| Crystal | System | Method | Remark | Energy barrier for diffusion within the (0 0 1) plane [eV] |
|---|---|---|---|---|
| 4H-SiC | migration of the potassium interstitial, 1+ charge state | RPA+ on r2SCAN's orbitals | r2SCAN's barrier changed by -0.42 eV from the smaller supercell to the larger, so it may not be converged in the cell's size; At the highest saddle the closed shell isn't the lowest electronic state; r2SCAN's gap at that k-point is only 0.47 eV in one structure, and the RPA is unsure at small gaps; this method missed its lab check | 1.91 |